Simulation summary

Within r²SCAN+rVV10, MgCu2Te3 (P21/m, no. 11) is found to have an interband ε2 (0.5 eV) of 12, an interband ε2 (0.75 eV) of 6.9, an interband ε2 (1 eV) of 3.7, an interband ε2 (1.25 eV) of 2.1, an interband ε2 (1.5 eV) of 1.3 and an interband ε2 (2 eV) of 0.89.

Within r2SCAN, In5Rh6Nb (Cmmm, no. 65) is found to have an interband ε2 (3 eV) of 14 and an interband ε2 (5 eV) of 8.2.

Within r2SCAN, antiperovskite ZnMn3N is found to have an interband ε2 (0.5 eV) of 52, an interband ε2 (0.75 eV) of 31, an interband ε2 (1 eV) of 26, an interband ε2 (1.25 eV) of 24, an interband ε2 (1.5 eV) of 18 and an interband ε2 (2 eV) of 20.

Al2Ag4Ba3 (C2/m, no. 12) was studied in r2SCAN, where its interband ε2 (0.5 eV) equals 75, its interband ε2 (0.75 eV) equals 47, its interband ε2 (1 eV) equals 32, its interband ε2 (1.25 eV) equals 25, its interband ε2 (1.5 eV) equals 17 and its interband ε2 (2 eV) equals 11.